| Formula | Space group | System | Method | Remark | Result |
|---|---|---|---|---|---|
| monoclinic C5H8NO3PS | No. 14 | at 3 GPa | r2SCAN+D3(BJ) | - | lowest q = 0 optical phonon frequency ν_opt (minus sign if imaginary) 61.69 cm^-1 |
| FeCoPtNi | Pmmm | +0.5% uniaxial strain along [010] | EAM (force field) | - | strain energy per atom 0.067 meV atom⁻¹; uniaxial stress (tension positive) 0.360 GPa |
| tetragonal Ag2AuIn | No. 123 | - | DFT-r2SCAN | - | DOS near EF (about ±0.2 eV) 0.272 states/eV per atom; mean Fermi speed 13.00 10⁵ m/s; GH 22.09 GPa; Young's modulus (Voigt–Reuss–Hill average) 61.84 GPa; C11 122.7 GPa; C12 108.9 GPa |
| monoclinic C3H9ClPb | No. 11 | at 4 GPa | rVV10 | - | conduction-band effective mass 0.74 m_e |
| rhombohedral NaAlS2 | No. 160 | - | DFT (LDA) | - | theoretical direct band gap 2.618 eV |
| cubic RuPtCuAl | No. 216 | - | rVV10 | - | mean Fermi speed 2.580 10⁵ m/s |
| Fe5Ge2 | Ibam | -1% biaxial strain in the (001) plane | DFT-PBEsol | - | DOS near EF (about ±0.4 eV) 0.890 states/eV per atom; spin polarization ratio near the Fermi energy -8.34 %; maximum local spin moment 2.338 μB; strain energy per atom 1.644 meV atom⁻¹; half-trace of the in-plane stress tensor (compression negative) -2.542 GPa |
| tetragonal Cs2SnCl2At2 | No. 139 | - | PET-MAD-S 1.6 (machine-learned potential) | - | GH 8.40 GPa; Young's modulus (Voigt–Reuss–Hill average) 21.05 GPa; C11 29.73 GPa; C12 11.12 GPa; C13 4.17 GPa; C33 29.91 GPa |
| hexagonal LaNbB4 | No. 191 | - | TM | - | DOS near EF (about ±0.2 eV) 0.158 states/eV per atom |
| monoclinic XeC2O4F2 | No. 12 | at 1 GPa | v2-sregTM | doubtful | harmonic average of the effective mass of holes over crystal directions 4.014 m_e |
| WZnAl2 | I-4m2 | - | MS-PBEl | - | DOS near EF (about ±0.2 eV) 0.128 states/eV per atom; energy per atom referenced to the I4/mmm structure 27.19 meV atom⁻¹ |
| tetragonal Be2Cd3SSe4 | No. 119 | +3% biaxial (001) strain at constant perpendicular cell length | DFT-r2SCAN | - | harmonic average of the effective mass of holes over crystal directions 0.359 m_e; strain energy per atom 15.06 meV atom⁻¹; half-trace of the in-plane stress tensor (compression negative) 3.470 GPa |
| cubic PuRu | No. 221 | - | DFT-PBEsol | doubtful | DOS near EF (about ±0.2 eV) 2.481 states/eV per atom; mean Fermi speed 1.674 10⁵ m/s; spin polarization ratio near the Fermi energy 78.72 %; maximum local spin moment 4.433 μB |
| tetragonal Hg2Y3 | No. 123 | at 6 GPa | DFT-r2SCAN | - | lattice parameter along the a axis 3.583 Å; length of lattice vector c 19.49 Å; density 8.862 g/cm^3; mean NN distance 3.158 Å; mean bond length between the Hg site and its 8 nearest neighbours 3.131 Å |
| trigonal Hg6Se5Te | No. 164 | - | PET-MAD-S 1.6 (machine-learned potential) | - | mean atomic volume 24.6 A^3/atom |
| monoclinic CrTa4NbSi6 | No. 10 | - | MS1 | - | magnetic moment 0.22 μB per atom |